Calculated properties

We ran scalar-relativistic LDA on an isolated pair of neutral N and W atoms (lowest electronic state found, relative to the separate atoms) (remark: not checked against measurements) and found that its interaction energy ΔE_int at 0.5 Å is 766.1 eV, its interaction energy ΔE_int at 0.6 Å is 419.7 eV and its interaction energy ΔE_int at 0.7 Å is 234.5 eV.